When Cu2HgGeTeS3 (Cm) is calculated with HSE06, the calculated minimum direct energy gap is 0.85 eV.
When Hg2Mo2O7 (P-1) is calculated with an independent-particle absorption spectrum (r2SCAN, shifted to HSE06's gap), the calculated absorption onset relative to the band gap is 0.13 eV, the Δn at 589 nm is 0.461 and the refractive index n (λ = 589 nm) is 2.53.
When K2B2S5 (Pbcn) (temperature: 300) is calculated with Boltzmann equation in PET-MAD, on a structure that the potential relaxed and DFT didn't, the mean LTC at 300 K (phonon Boltzmann equation, machine-learned force field) is 0.45 W m-1 K-1, the lattice thermal conductivity along the most conductive direction at 300 K from the Boltzmann transport equation with a machine-learned potential is 0.57 W m-1 K-1, the lowest directional lattice thermal conductivity at 300 K from the Boltzmann transport equation with a machine-learning interatomic potential is 0.38 W m-1 K-1, the ratio of maximum to minimum directional lattice thermal conductivity at 300 K from the Boltzmann transport equation with a machine learning interatomic potential is 1.49, the direction-averaged LTC in the isotopically pure limit at 300 K (MLP-based phonon BTE) is 0.45 W m-1 K-1 and the avg. phonon linewidth/frequency (300 K, BTE, ML potential) is 7.33 %.
We ran phonons alone in r2SCAN, at 300 K on Mo2RuAl4B2 (Pmmm) and found that its electron λ_mfp (300 K, r2SCAN, any SOC correction applied) is 14.3 nm and its phonon-limited electrical resistivity at 300 K (r2SCAN, including any spin-orbit correction) is 16.21 μΩ-cm.